DFT results

Within scalar-relativistic LDA, a pair of neutral Se and Cs atoms in vacuum (lowest-lying state found, central collision (b = 0), energy in the centre-of-mass frame) (remark: not checked against measurements) is found to have a r_min(E = 1 eV) of 2.086 Å, a r_min(E = 3 eV) of 1.983 Å, a r_min(E = 10 eV) of 1.775 Å, a r_min(E = 30 eV) of 1.518 Å, a r_min(E = 100 eV) of 1.211 Å and a r_min(E = 300 eV) of 0.933 Å.
a pair of neutral Br and Mo atoms in vacuum (lowest-lying state found, central collision (b = 0), energy in the centre-of-mass frame) was studied in scalar-relativistic LDA (remark: not checked against measurements), where its r_min(E = 1 eV) equals 1.816 Å, its r_min(E = 3 eV) equals 1.749 Å, its r_min(E = 10 eV) equals 1.602 Å, its r_min(E = 30 eV) equals 1.396 Å, its r_min(E = 100 eV) equals 1.131 Å and its r_min(E = 300 eV) equals 0.882 Å.
Within scalar-relativistic PBE0, a pair of neutral O and Ag atoms in vacuum (lowest-lying state found, central collision (b = 0), energy in the centre-of-mass frame) (remark: not checked against measurements) is found to have a r_min(E = 1 eV) of 1.541 Å, a r_min(E = 3 eV) of 1.456 Å, a r_min(E = 10 eV) of 1.295 Å, a r_min(E = 30 eV) of 1.101 Å, a r_min(E = 100 eV) of 0.861 Å and a r_min(E = 300 eV) of 0.654 Å.
Within scalar-relativistic PBE0, a pair of neutral Li and Pt atoms in vacuum (lowest-lying state found, central collision (b = 0), energy in the centre-of-mass frame) (remark: not checked against measurements) is found to have a r_min(E = 300 eV) of 0.539 Å, a r_min(E = 1000 eV) of 0.3553 Å and a r_min(E = 3000 eV) of 0.2226 Å.
Within scalar-relativistic CCSD(T), a pair of neutral Mn and Pd atoms in vacuum (lowest-lying state found, central collision (b = 0), energy in the centre-of-mass frame) (remark: not checked against measurements) is found to have a r_min(E = 1 eV) of 1.815 Å, a r_min(E = 30 eV) of 1.289 Å, a r_min(E = 100 eV) of 1.032 Å, a r_min(E = 300 eV) of 0.811 Å, a r_min(E = 1000 eV) of 0.602 Å and a r_min(E = 3000 eV) of 0.4229 Å.
Within scalar-relativistic MP2, a pair of neutral Ru and Ag atoms in vacuum (lowest-lying state found, central collision (b = 0), energy in the centre-of-mass frame) (remark: not checked against measurements; less sure, as one determinant describes the pair poorly) is found to have a r_min(E = 3000 eV) of 0.4983 Å.
a pair of neutral F and Kr atoms in vacuum (lowest-lying state found, central collision (b = 0), energy in the centre-of-mass frame) was studied in scalar-relativistic Hartree-Fock (remark: not checked against measurements), where its r_min(E = 1 eV) equals 2.124 Å, its r_min(E = 3 eV) equals 1.770 Å, its r_min(E = 10 eV) equals 1.390 Å, its r_min(E = 30 eV) equals 1.111 Å, its r_min(E = 100 eV) equals 0.864 Å and its r_min(E = 300 eV) equals 0.656 Å.
Within scalar-relativistic Hartree-Fock, a pair of neutral Rb and Pb atoms in vacuum (lowest-lying state found, central collision (b = 0), energy in the centre-of-mass frame) (remark: not checked against measurements) is found to have a r_min(E = 300 eV) of 0.987 Å, a r_min(E = 1000 eV) of 0.730 Å and a r_min(E = 3000 eV) of 0.528 Å.
Within scalar-relativistic CCSD(T), a pair of neutral Hf and Bi atoms in vacuum (lowest-lying state found, central collision (b = 0), energy in the centre-of-mass frame) (remark: not checked against measurements; lacks spin-orbit coupling, which matters here) is found to have a r_min(E = 1 eV) of 2.107 Å, a r_min(E = 3 eV) of 2.021 Å, a r_min(E = 10 eV) of 1.842 Å, a r_min(E = 30 eV) of 1.598 Å and a r_min(E = 100 eV) of 1.298 Å.
Within scalar-relativistic LDA, a pair of neutral C and In atoms in vacuum (lowest-lying state found, central collision (b = 0), energy in the centre-of-mass frame) (remark: not checked against measurements) is found to have a r_min(E = 1 eV) of 1.535 Å, a r_min(E = 3 eV) of 1.458 Å, a r_min(E = 10 eV) of 1.299 Å, a r_min(E = 30 eV) of 1.090 Å, a r_min(E = 100 eV) of 0.836 Å and a r_min(E = 300 eV) of 0.628 Å.
Within scalar-relativistic Hartree-Fock, an isolated pair of neutral Be and Kr atoms (lowest electronic state found, head-on collision, by centre-of-mass energy) (remark: not checked against measurements) is found to have a r_min(E = 1000 eV) of 0.3345 Å and a r_min(E = 3000 eV) of 0.1958 Å.
an isolated pair of neutral Co and Ge atoms (lowest electronic state found, head-on collision, by centre-of-mass energy) was studied in scalar-relativistic MP2 (remark: not checked against measurements; less sure, as one determinant describes the pair poorly), where its r_min(E = 100 eV) equals 0.991 Å.
Within scalar-relativistic Hartree-Fock, a pair of neutral Be and Ag atoms in vacuum (lowest-lying state found, central collision (b = 0), energy in the centre-of-mass frame) (remark: not checked against measurements) is found to have a r_min(E = 1 eV) of 1.782 Å, a r_min(E = 3 eV) of 1.570 Å, a r_min(E = 10 eV) of 1.284 Å, a r_min(E = 30 eV) of 1.029 Å, a r_min(E = 100 eV) of 0.781 Å and a r_min(E = 300 eV) of 0.558 Å.
Within scalar-relativistic PBE0, an isolated pair of neutral He and Cl atoms (lowest electronic state found, head-on collision, by centre-of-mass energy) (remark: not checked against measurements) is found to have a r_min(E = 1000 eV) of 0.1831 Å and a r_min(E = 3000 eV) of 0.0928 Å.
an isolated pair of neutral B and Pt atoms (lowest electronic state found, head-on collision, by centre-of-mass energy) was studied in scalar-relativistic LDA (remark: not checked against measurements), where its r_min(E = 300 eV) equals 0.624 Å, its r_min(E = 1000 eV) equals 0.4229 Å and its r_min(E = 3000 eV) equals 0.2771 Å.
Within scalar-relativistic PBE0, an isolated pair of neutral I and Cs atoms (lowest electronic state found, head-on collision, by centre-of-mass energy) (remark: not checked against measurements) is found to have a r_min(E = 1 eV) of 2.363 Å, a r_min(E = 3 eV) of 2.258 Å, a r_min(E = 10 eV) of 2.032 Å, a r_min(E = 30 eV) of 1.726 Å, a r_min(E = 100 eV) of 1.352 Å and a r_min(E = 300 eV) of 1.039 Å.